DFT results

kyanite (Al$_{2}$SiO$_{5}$) [P$\bar{1}$, No. 2]
functional: r2SCAN meta-GGA
modulus of elasticity in shear: 134 GPa
Young's modulus E: 326 GPa
experimental value: shear modulus 96.6 GPa (kyanite, 298 K); Al2SiO5 (sillimanite, Pnma): Young's modulus 236 GPa (single crystal, isotropic average)

CaNi$_{2}$Cu$_{2}$Al [Cmmm, No. 65]
functional: r2SCAN meta-GGA
V/N: 15 Å³/atom

Ho2BeAl2B7 [Amm2]
functional: r2SCAN meta-GGA
formation enthalpy: -0.5 eV/atom

Nb$_{5}$MoB$_{12}$ [P6/mmm, No. 191]
functional: r2SCAN meta-GGA
formation enthalpy: -0.7 eV/atom